Simulation summary

compound, space group, case, functional, remark, substitution energy E_sub [eV]
HfTaSe4, P-3m1, "S substituting for Se (next to 3 Hf), 1 in 16", PET-OMat-S (machine-learned potential), doubtful: it includes the strain energy of another functional's geometry, -0.44